Calculated properties

With ωB97M-V//ωB97X-D3(BJ), we obtain for the gas-phase dissociative electron attachment e⁻ + ZrCp(OH) → ZrCp + OH⁻ (remark: not checked against measurements; a ground state's spin is unsure) a thermochemical onset at 0 K of 3.97 eV. With ωB97M-V//ωB97X-D3(BJ), we obtain for the process MoF5Cl(g) + e⁻ → MoF5(g) + Cl⁺(g) + 2e⁻ (remark: not checked against measurements) a thermochemical onset at 0 K of 14.80 eV. Calculations on gaseous MoF3Cl (name: chlorotrifluoromolybdenum) with ωB97X-D3(BJ) yield a zero-point energy of 0.199 eV, a lowest harmonic vibrational frequency of 107 cm-1 and a max. harmonic vib. freq. of 704 cm-1. With r²SCAN+rVV10, we obtain for wurtzite Al0.67Sc0.33N with 8.33% Ga on the cation sublattice ((0001)-oriented film at +2% biaxial strain, single Al28Sc16Ga4N48 special quasirandom structure) (remark: the same calculation in HSE06 missed its lab check) a calculated bandgap energy (counting any defect levels) of 3.2 eV. Calculations on ZrRuSi [P-62m] (r2SCAN structure) with r²SCAN + SOC yield a ballistic-limit conductance per cross-sectional area, current crossing the (0001) plane of 0.808 ×10¹⁵ S/m², a ballistic-limit conductance per cross-sectional area, current crossing the (10-10) plane of 0.221 ×10¹⁵ S/m², a ballistic-limit conductance per cross-sectional area, current crossing the (11-20) plane of 0.219 ×10¹⁵ S/m² and a ballistic-limit conductance per cross-sectional area, current crossing the (10-11) plane of 0.710 ×10¹⁵ S/m². With HSE06-D3(BJ)//r²SCAN+rVV10, we obtain for the reaction MoO2Br2 → MoO2Br2* (in which the surface's Si-N bond parts) on amorphous Si3N4 with surface densities of 4.3 NH2 and 4.3 NH per nm² (in-plane cell area 1.16 nm²) (remark: r2SCAN+rVV10 missed its lab check on barriers; its edge-sharing tetrahedra may be unusually reactive; one patch of a glass that a learned potential made; the slab has a lower form) an activation energy from the adsorbed state of 1.37 eV and an apparent activation energy relative to the separated reactants of -0.43 eV. With r²SCAN on HSE06 geometries, we obtain for the H–O complex (H_{i}–O_{i}) in 4H-silicon carbide (4H polytype, charge 0, spin 1/2, about C1 symmetry, nucleus: C with 4 Si at 1.89 Å, 3.62 Å from the atom with the most spin) (remark: this charge is never the stable one) a spin density integrated over the atom's Voronoi cell of 0.005 electrons. With rev-vdW-DF2 on r²SCAN+rVV10 geometries, we obtain for the reaction Si-N + H2O → Si-OH + H-N of one molecule with one Si-N bond in amorphous Si2N2O (mean over 3 typical bonds) (remark: the same calculation in r2SCAN+rVV10 missed its lab check on reaction energies; a learned potential made the glass; at some sites the attacked bond doesn't fully break) a ΔrE relative to the infinitely separated molecule and glass, negative if exoergic of 0.98 eV. With rev-vdW-DF2, we obtain for *BH3 → *BH2 + *H over Mo(111) a B-H bond length in the transition state (breaking bond) of 1.66 Å, an imaginary frequency of the transition state (magnitude, rigid slab) of 489 cm-1, a net Bader charge on the adsorbate in the activated complex of -0.92 e and a zero-point energy correction to the forward activation energy of -0.07 eV. With r²SCAN+rVV10, we obtain for the band of the rock of SiH3 bonded to Si (2 modes per cell) at the reacting site after the step Si2H6(g) → SiH3* + SiH3* (at the two atoms of one dimer (bare Si and bare Ge)) on Si (001) (2×1 phase, H-capped elsewhere) (2.4 nm² per periodic cell) (remark: the product may have lower forms) a band composition (share of the assigned motion) of 79 %. Calculations on Hf on In's site in ZnInGaO4 [R3m] (with the pure elements as reservoirs) with rev-vdW-DF2 with HSE06 band edges (remark: not checked against measurements) yield a defect formation energy E^f for a mid-gap Fermi level of -5.98 eV and a thermodynamically stable charge state at EF = E_VBM + Eg/2 of 1 e. Calculations on the gas-phase electron-impact dissociative ionization e + SeO(OH)2 → Se(OH)2⁺ + O + 2e with PBE0-D3(BJ)//ωB97X-D3(BJ) (remark: not checked against measurements) yield a thermochemical onset at 0 K of 12.74 eV.